Simulation summary

At the ωB97X-D3(BJ) level, the gas-phase abstraction Ru(cod)(CO)3 + H → Ru(cyclo[CH2CH2CHCHCH2CHCHCH])(CO)3 + H2 (cod: 1,5-cyclooctadiene) shows a Hirshfeld charge of Ru in the first product of 0.29 e, a length of the hydrogen–hydrogen bond formed in the second reaction product of 0.76 Å and a Mayer bond order (MBO) of the H–H bond formed in the second product of 1.00.